Ca3MgN (space group Pm-3m), Fe substituting for Mg, 1 in 8 by HSE06 -> total magnetization of the cell 3.999 Bohr magnetons, maximum local spin moment 3.719 Bohr magnetons
Mg$_{6}$SnO$_{8}$ (space group Fm-3m, cubic), Mg-site Cu, 1 in 24 by r2SCAN+rVV10 -> total magnetization of the cell 1 Bohr magnetons, maximum local spin moment 0.694 Bohr magnetons
Mg$_{3}$V$_{2}$O$_{8}$ (space group R-3m, rhombohedral), O-site P (3-fold site), 1 in 32 by HLE17 -> total magnetization of the cell 0.975 Bohr magnetons, maximum local spin moment 0.365 Bohr magnetons
Li$_{2}$MgSi (space group F-43m, cubic), neutral Mg monovacancy, 64-atom cell by LDA (remark: doubtful: the moment doesn't fit the electron count, so bands are partly filled on this k-mesh) -> total magnetization of the cell 1.707 Bohr magnetons, maximum local spin moment 0.037 Bohr magnetons
hexagonal Ga$_{2}$S$_{3}$, Ga-site Pb (site 2 of 2), 1 in 12 by r2SCAN+rVV10 -> total magnetization of the cell 1 Bohr magnetons, maximum local spin moment 0.245 Bohr magnetons
Sc$_{3}$GaO$_{6}$ (space group R-3, rhombohedral), Ga-site Zn (site 1 of 2), 1 in 4 by r2SCAN+rVV10 -> total magnetization of the cell 1 Bohr magnetons, maximum local spin moment 0.156 Bohr magnetons
BaP$_{2}$O$_{4}$H$_{4}$ (space group Ccce, orthorhombic), neutral H monovacancy, 44-atom cell by rVV10 -> total magnetization of the cell 1 Bohr magnetons, maximum local spin moment 0.113 Bohr magnetons
HfTiGe2O8 (space group Imm2), neutral Ge vacancy (site 1 of 2), 24-atom cell by LDA (remark: doubtful: the moment doesn't fit the electron count, so bands are partly filled on this k-mesh) -> total magnetization of the cell 2.339 Bohr magnetons, maximum local spin moment 0.396 Bohr magnetons